DFT results

| Compound | Space group | Method | DOS near EF (about ±0.4 eV) [states/eV per atom] |
|---|---|---|---|
| Mo1 Nb3 | P4/mmm, No. 123 | DFT (PBEsol) | 1.103 |